DFT results

When an In atom (bonded to 6 O; 3.81 Å from the defect) at an O vacancy holding two H (charge +2; as one H on metal and a hydroxyl; the missing O was bonded to 1 In, 1 Ga and 1 Zn; nearest metals Ga at 1.8 Å, Zn at 2.1 Å, In at 2.1 Å, Ga at 3.0 Å and Zn at 3.6 Å) in amorphous In-Ga-Zn-O (In:Ga:Zn = 2:1:1) is calculated with r2SCAN (remark: such values missed their lab check, which had only other elements; a learned potential made the glass; includes a lasting rearrangement of the glass; the sign means little, as η is near 1), the ¹¹⁵In quadrupolar coupling constant C_Q is 88 MHz and the η (EFG) is 0.97.
We ran PBEsol ΔSCF on HSE06 geometries on an O atom (bonded to 1 Al at 1.80 Å, 1 Ga at 1.87 Å and 1 In at 2.20 Å; 0.2 Å into the amorphous Al2O3 from the interface) in a stack of a-Al2O3/a-In3GaZn2O8 stack (remark: atoms' shifts narrowly missed their lab check; one small model of the interface; includes this model's interface dipole) and found that its ΔBE(O 1s) vs. the amorphous In3GaZn2O8 interior mean is 0.73 eV, its O 1s binding energy shift without final-state screening, measured from the average line inside the amorphous In3GaZn2O8 is 0.10 eV and its O 1s final-state shift vs. the mean BE inside the a-In3GaZn2O8 layer is 0.63 eV.
When an ordered alloy formed by replacing 1 out of every 16 Si atoms with Sb in elemental silicon (Si) in Fd-3m (electrically neutral F-43m cell of Si15Sb, tensile test along [111], fully relaxed apart from the imposed strain) is calculated with r2SCAN, the ΔV/V0 at 15% tensile strain is 10.5 %, the ΔV/V0 at 16.2% tensile strain is 11.6 %, the ΔV/V0 at 17.5% tensile strain is 12.9 % and the ΔV/V0 at 20% tensile strain is 15.3 %.
When Ir(PF3)4* → Ir(PF3)3* + PF3* over the Si-terminated (011) facet of IrSi (b < a < c) is calculated with RPBE//rev-vdW-DF2 (remark: this method puts whole depositions too far uphill), the ΔE_rxn (species adsorbed separately) is -2.29 eV.
When cyclic surface species [C(CHCH3)CHCHCHCH] on the Si termination of CoSi2(111) is calculated with detailed balance with unit sticking on optB88-vdW//rev-vdW-DF2 (remark: the same calculation in rev-vdW-DF2 missed its lab check on binding energies), the lg(k_des/s⁻¹) at T = 200 °C is 2.3, the lg(k_des/s⁻¹) at T = 300 °C is 5.1 and the lg(k_des/s⁻¹) at T = 400 °C is 7.1.
When gaseous GeF(OH)3 is calculated with PBE0-D3(BJ), the dipole moment is 1.00 D, the highest occupied molecular orbital (HOMO) energy is -9.68 eV, the calculated HOMO-LUMO separation is 8.58 eV, the zero-point vibrational correction is 114.4 kJ mol⁻¹, the absolute entropy at 298 K (standard state) is 366 J/(mol K) and the wavenumber of the strongest IR-active mode in the harmonic approximation is 3900 cm^-1.
We ran PBEsol on HSE06 geometries on a Si dangling bond (backed by three Si) (charge +1; 1.0 Å into the Si from the interface; nearest its centre are Si at 0.0 Å, Si at 2.3 Å and Si at 2.3 Å) in a stack of Si(001)–HfSiO4 interface (remark: atoms' shifts narrowly missed their lab check; one small model of the interface) and found that its initial-state contribution to the defect-induced Si 2p binding-energy shift ΔEB, averaged over 2 atoms at a distance of 3.6 Å from the defect center is 0.30 eV, its defect-induced initial-state ΔEB(Si 2p) for one atom at a distance of 3.7 Å from the defect center is 0.28 eV, its defect-induced initial-state ΔEB(Si 2p) for one atom at a distance of 3.9 Å from the defect center is 0.27 eV, its initial-state contribution to the defect-induced Si 2p binding-energy shift ΔEB, averaged over 2 atoms at a distance of 4.0 Å from the defect center is 0.26 eV, its defect-induced initial-state ΔEB(Si 2p) for one atom at a distance of 4.1 Å from the defect center is 0.35 eV and its defect-induced initial-state ΔEB(O 1s) for one atom at a distance of 4.1 Å from the defect center is 0.33 eV.
We ran BEEF-vdW on rescaled rev-vdW-DF2 geometries on one B atom filling a single Nb vacancy 1.2 Å beneath the Si-terminated (10-12) facet of NbSi2 (structural relaxation displaces boron from the site) (remark: the same calculation in rev-vdW-DF2 missed its lab check on pure metals; metastable, as the impurity lies lower away from the site) and found that its ΔE for host + BH3(g) → host with B in place of one Nb + 3/2 H2(g) + Nb(s) is 2.42 eV.